DFT results

Calculations on intermetallic TiW$_5$Cu$_2$ (P$\bar{4}$m2) with PBEsol+DMFT yield a long-time d-shell moment in the paramagnet (maximum over sites) of 0.226 μB, a maximum instantaneous local moment of a d shell of 1.597 μB and an effective mass enhancement of 1.053. Calculations on BaAgBiS3 (P21/m) with r²SCAN yield a ΔE$_f$ of -1.06 eV per atom.